Calculated properties

| Formula | Space group | Theory | Remark | Result |
|---|---|---|---|---|
| junction between GaAs and In0.4375Al0.4375Ga0.125P, pseudomorphic on GaAs(001) | - | HSE06 + spin-orbit coupling | - | valence band lineup (GaAs measured from In0.4375Al0.4375Ga0.125P) 0.724 eV; calculated E_g(GaAs) 1.30 eV |
| cubic BaSnO3(100)/tetragonal AgIn5Se8(001) interface | - | r2SCAN+rVV10 | - | W_sep 0.721 J m⁻²; shortest interatomic distance across the interface 2.39 Å; dipole potential step across the interface 0.328 eV |
| junction between β-(AlxGa1−x)2O3 (x = 0.625) and β-Ga2O3, pseudomorphic on β-AlIn0.25Ga0.75O3(010) | - | a dielectric-dependent hybrid + spin-orbit coupling | - | conduction band lineup (β-Ga2O3 measured from β-Al1.25Ga0.75O3) -1.28 eV; calculated E_g(β-Al1.25Ga0.75O3) 6.47 eV; calculated E_g(β-Ga2O3) 5.11 eV |
| face-centered cubic Pd(111)/cubic CuI(110) interface | - | r2SCAN+rVV10 | - | shortest interatomic distance across the interface 2.53 Å; dipole potential step across the interface 0.537 eV |
| CaAgSi2 | Cmcm | r2SCAN meta-GGA | - | D_calc 4.28 g/cm³; formation energy ΔE_cp relative to the most competing phases 131 meV atom⁻¹; cohesive energy of the solid 3.83 eV per atom; total density of states (TDOS) at E_F 0.30 per eV per atom |
| Fd-3m LuIr2(111) on P63mc CdSe(0001)A | - | r2SCAN+rVV10 | - | shortest interatomic distance across the interface 2.68 Å |
| Al0.1875Ga0.8125N/AlN on In0.125Al0.875N(0001) | - | HSE06 + spin-orbit coupling | - | conduction band lineup (AlN measured from Al0.1875Ga0.8125N) 1.16 eV; calculated E_g(Al0.1875Ga0.8125N) 3.62 eV; calculated E_g(AlN) 5.25 eV |
| R-3m KSmS2(10-14) on P42/mnm MgF2(100) | - | r2SCAN+rVV10 | - | W_sep 0.376 J m⁻²; shortest interatomic distance across the interface 2.40 Å; dipole potential step across the interface -0.791 eV |
| Bi/Ga2AsSb(001) Schottky junction | - | r2SCAN meta-GGA | - | interface energy E_int 0.545 J m⁻² |
| Fm-3m ScS(100) on Fm-3m CoSi2(110) | - | r2SCAN+rVV10 | - | W_sep 1.92 J m⁻²; shortest interatomic distance across the interface 2.55 Å; work function difference (ScS minus CoSi2) -2.21 eV |
| cubic RuS2(100) contacted by TaN(10-10) [P-6m2] | - | r2SCAN+rVV10 with HSE06 band edges | this method failed a lab check: a barrier's change between two metals on one substrate | electron Schottky barrier 0.614 eV; hole Schottky barrier 1.13 eV |
| TiN(001) on CaF2(110) | - | r2SCAN+rVV10 with HSE06 band edges | - | electron Schottky barrier 2.50 eV |
| tetragonal BiOCl(001)/hexagonal InN(10-10) interface | - | r2SCAN+rVV10 | - | W_sep 0.357 J m⁻²; shortest interatomic distance across the interface 2.88 Å; dipole potential step across the interface -0.531 eV |
| Cu2SiTe3 | Imm2 | r2SCAN+rVV10 | - | heat of formation -0.09 eV per atom |
| R-3c AlF3(10-11) on R-3 ZnSnF6(01-12) | - | r2SCAN+rVV10 with HSE06 band edges | - | valence band lineup (AlF3 measured from ZnSnF6) -0.519 eV; conduction band lineup (AlF3 measured from ZnSnF6) 3.90 eV |
| cubic TiW(100) [bcc (100)]/face-centered cubic Pd(100) interface | - | r2SCAN+rVV10 | - | W_sep 5.09 J m⁻²; shortest interatomic distance across the interface 2.32 Å; work function difference (TiW minus Pd) -1.13 eV |
| amorphous Be0.8Zr0.2O1.2 on 4H-SiC | - | r2SCAN with hybrid band edges | a learned potential made the glass; this method failed a lab check: barrier for electrons | conduction band lineup (Be0.8Zr0.2O1.2 measured from 4H-SiC) 1.50 eV |
| Zn5Se4S | R3m | r2SCAN meta-GGA | - | D_calc 5.07 g/cm³; formation energy ΔE_cp relative to the most competing phases 8 meV atom⁻¹; cohesive energy of the solid 2.91 eV per atom |
| orthorhombic Cu2GeTe3(010)/monoclinic SrSiO3(100) interface, lattice match 2 | - | r2SCAN+rVV10 | this method failed a lab check: work of separation | W_sep 0.556 J m⁻² |
| cubic CsCl(110)/cubic GaAs(110) interface | - | r2SCAN+rVV10 | - | W_sep 0.267 J m⁻²; shortest interatomic distance across the interface 3.78 Å; dipole potential step across the interface -0.355 eV |
| orthorhombic NbB(001)/hexagonal Al5C3N(0001) interface | - | r2SCAN+rVV10 | - | shortest interatomic distance across the interface 2.24 Å; dipole potential step across the interface 0.247 eV |
| junction between InAs and In0.8125Al0.1875As0.125P0.5625Sb0.3125, pseudomorphic on GaSb(001) | - | HSE06 + spin-orbit coupling | - | conduction band lineup (In0.8125Al0.1875As0.125P0.5625Sb0.3125 measured from InAs) 0.619 eV; valence band lineup (InAs measured from In0.8125Al0.1875As0.125P0.5625Sb0.3125) -0.0818 eV; calculated E_g(InAs) 0.263 eV; calculated E_g(In0.8125Al0.1875As0.125P0.5625Sb0.3125) 0.800 eV |
| Mo3Ga on a-ZrO2 | - | r2SCAN meta-GGA | a learned potential made the glass; this method failed a lab check: effective work function on HfO₂ | effective gate work function φ_m,eff 4.04 eV |
| face-centered cubic Pd(100)/high-temperature BaGeO3(001) interface, lattice match 2 | - | r2SCAN+rVV10 | this method failed a lab check: work of separation | W_sep 0.993 J m⁻² |